Computed values

| formula | space group | functional | dip position in the reflection spectrum [nm] | dip reflectance [%] |
|---|---|---|---|---|
| Sr2AgAu3Ge4 | P-4m2 | r2SCAN | 460 | 35 |
| Zr$_{4}$TaRu$_{5}$ | P4/mmm | r2SCAN | 580 | 50 |